Calculated properties

At the GGA-PBEsol level, Mg12B23C in C2/m (near configuration) shows an electronic density of states near the Fermi level (within about 0.4 eV) of 0.214 states/eV per atom and a defect pairing energy (negative when pairing is favourable) of 0.517 eV.
According to HSE06 hybrid DFT, the neutral point defect Cu_Al (12-fold site) in IrCu2Al4 in Cmmm (28-atom simulation cell) has an electronic density of states near the Fermi level (within about 0.4 eV) of 0.202 states/eV per atom.